Compound & System & Method & Remark & Shortest bond length C-C [Å] & Longest bond length C-C [Å] & Bond length C-Hf [Å] & Height above the adsorbate-free surface's top heavy atom [Å] \\
\hline
amorphous SiO$_{2}$ surface with F at an areal density of 4.1 atoms/nm² & C atom (bonded to 3 C and Hf; one of 2 alike) of intact adsorbed Hf(MeCp)2Me(OMe), surface concentration Γ = 0.69 nm⁻² & r2SCAN+rVV10 & one small patch, and a learned potential made the glass; the surface is metastable, as it has a lower form; partly dissociated, with a bond stretched by over 18% & 1.41 & 1.49 & 2.57 & 2.5 \\